Formula & Space group & Method & Result \\
\hline
Si2H6Se & P4_32_12 & r²SCAN+rVV10 & splitting of the top two valence bands 0.00 eV \\
LaAu4Al8Si & P4mm & r²SCAN & La 5d PDOS per atom integrated over occupied states 2.3; barycentre of the filled part of the La 5d band referenced to the Fermi energy -2.75 eV; La 4f PDOS per atom integrated over occupied states 0.2; barycentre of the filled part of the La 4f band referenced to the Fermi energy -1.88 eV; Au 5d PDOS per atom integrated over occupied states 9.5; barycentre of the filled part of the Au 5d band referenced to the Fermi energy -6.22 eV \\
Rb2CeNpS4 & P2/m & HSE & calculated min. direct gap 2.12 eV \\
La7Y5Nb4O28 & Pm & r²SCAN & minimum niobium–oxygen bond distance d_min 1.95 Å; minimum yttrium–oxygen bond distance d_min 2.19 Å; minimum lanthanum–oxygen bond distance d_min 2.29 Å \\